DFT results

Calculations on orthorhombic ZnAgTe<sub>2</sub> in No. 38 with DFT-r2SCAN yield a calculated E<sub>g</sub> of 0.0 eV. Calculations on monoclinic GaSc<sub>5</sub>N<sub>6</sub> in No. 12 (ε<sub>biax</sub> = +3% in the (001) plane) with MS1 yield a calculated E<sub>g</sub> of 0.8 eV. With DFT-PBEsol, we obtain for orthorhombic Al<sub>6</sub>W<sub>2</sub>Ti in No. 21 (under 12 GPa) an atomic volume of 14 A^3/atom. Calculations on trigonal Al<sub>4</sub>In<sub>2</sub>As<sub>3</sub>P<sub>3</sub> in No. 156 with revPBE0 yield a calculated E<sub>g</sub> of 2.2 eV. With LDA+SOC, we obtain for Nb2TaMo in Fm-3m (on the lattice of Nb2WMo) a calculated E<sub>g</sub> of 0.0 eV. Calculations on GeClI in Pnma with optB88-vdW yield a ΔH<sub>f</sub> of -1.1 eV atom⁻¹. Calculations on hexagonal Gd2O3 in P-3m1 (+1.5% biaxial strain in the (10-10) plane) with MACE-MPA-0 (machine-learned potential) yield a strain energy of 1.873 meV atom⁻¹ and an average in-plane stress (σ<sub>xx</sub> + σ<sub>yy</sub>)/2 (tensile > 0) of 1.417 GPa. With PET-OMAD-S (machine-learned potential), we obtain for rhombohedral B<sub>7</sub>As<sub>3</sub>Bi<sub>4</sub> in No. 160 a lowest optical phonon frequency at Γ (imaginary shown as negative) of 34.93 cm^-1.